Computed values

Al8N5P3 in #156, lattice fixed to that of Ga8N5P3 | HSE06 | density of states within about 0.4 eV of the Fermi level: 0.019 states/eV per atom
YLu3B4 in #8 | r2SCAN | density of states within about 0.4 eV of the Fermi level: 0.553 states/eV per atom | highest zone-centre vibration of the computed cell: 935.2 cm⁻¹ | energy of mixing from YB and LuB in the Cmcm structure: 4.293 meV/atom
HfPd2Te6 in #148 | PBEsol | density of states within about 0.4 eV of the Fermi level: 0.554 states/eV per atom | shear modulus (Hill average): 10.91 GPa | Young's modulus (Hill average): 30.19 GPa | highest zone-centre vibration of the computed cell: 174.1 cm⁻¹ | Poisson's ratio (Hill average): 0.384 | longitudinal speed of sound in a polycrystal: 2.656 km/s
CuPb2As3 in #9, (010) in-plane biaxial strain of +3% | HISS+SOC | density of states within about 0.4 eV of the Fermi level: 0.126 states/eV per atom